1. VMnIrZn (F-43m), 193Ir Mössbauer spectrum: r²SCAN δIS (Ir, rel. to Ir metal) 0.97 mm/s, Mössbauer quadrupole splitting of iridium 0.00 mm/s
2. Ag3PuF8 (No. 12): r²SCAN+U ⟨V_Bader⟩(Ag) 17.3 Å3, ⟨V_Bader⟩(Pu) 15.3 Å3, ⟨V_Bader⟩(F) 13.1 Å3
3. Ba12Au5In (Immm): r²SCAN ⟨V_Bader⟩(Ba) 38.1 Å3, ⟨V_Bader⟩(Au) 43.5 Å3, ⟨V_Bader⟩(In) 68.2 Å3
4. SrPt3As (No. 107): r²SCAN density of states at the Fermi level 0.69 per eV per atom